## bare Au(111), ordered monolayer of the thiol C18H38S (R-SH → RS* + ½ H2, R = octadecyl), 5.49 molecules per nm², 2 per cell
rev-vdW-DF2 results
remark: this kind of calculation missed its lab check; without the metal adatoms that real thiolates bind; such tilts were far too large; without the herringbone reconstruction
avg. tail tilt vs. surface normal: 21 deg

## clean copper (111) surface, ordered monolayer of the carboxylic acid C13H10O2 (R-COOH → RCOO* + ½ H2, R = biphenyl-4-yl), coverage 4.55 molecules nm⁻², 2 per surface cell
rev-vdW-DF2 results
remark: this kind of calculation missed its lab check; such tilts were far too large
avg. tail tilt vs. surface normal: 2 deg

## bare Mo(110), ordered monolayer of the thiol C11H22S (R-SH → RS* + ½ H2, R = undec-10-enyl), 4.09 molecules per nm², 2 per cell
rev-vdW-DF2 results
remark: this kind of calculation missed its lab check; such tilts were far too large
avg. tail tilt vs. surface normal: 44.5 deg

## bare α-Al2O3(0001), ordered monolayer of the amine C10H6F17N (R-NH2 → RNH2*, R = 1H,1H,2H,2H-perfluorodecyl), 2.04 molecules per nm², 2 per cell
rev-vdW-DF2 results
remark: this kind of calculation missed its lab check; such tilts were far too large
avg. tail tilt vs. surface normal: 60.5 deg

## bare Cu2O(111) surface, ordered monolayer of the phosphonic acid C11H26NO3P (R-PO(OH)2 → RPO3H* + H*, R = 11-aminoundecyl, H* on a surface anion), coverage 4.84 molecules nm⁻², 3 per surface cell
rev-vdW-DF2 results
remark: this kind of calculation missed its lab check; such tilts were far too large; a non-stoichiometric surface may be more stable; not every molecule is bonded to the surface; protons moved, so the layer isn't quite the equation's product; includes a rearrangement of the surface
avg. tail tilt vs. surface normal: 33.3 deg

## α-cristobalite SiO2(101) with 4.9 single silanols per nm², ordered monolayer of the silanetriol C11H26O4Si (O-H* + R-Si(OH)3 → O-Si(OH)2R* + H2O, R = 11-hydroxyundecyl), 4.9 molecules per nm², 2 per cell
rev-vdW-DF2 results
remark: this kind of calculation missed its lab check; such tilts were far too large; the silanes aren't cross-linked
avg. tail tilt vs. surface normal: 20 deg

## bare anatase TiO2(101), ordered monolayer of the thiol C11H24S (R-SH → RS* + H*, R = undecyl, H* on a surface anion), 3.45 molecules per nm², 2 per cell
rev-vdW-DF2 results
remark: this kind of calculation missed its lab check; such tilts were far too large; protons moved, so the layer isn't quite the equation's product
avg. tail tilt vs. surface normal: 52.5 deg

## bare TiN(100) surface, ordered monolayer of the carboxylic acid C5H10O2 (R-COOH → RCOO* + ½ H2, R = butyl), coverage 4.48 molecules nm⁻², 2 per surface cell
rev-vdW-DF2 results
remark: this kind of calculation missed its lab check; such tilts were far too large
avg. tail tilt vs. surface normal: 44 deg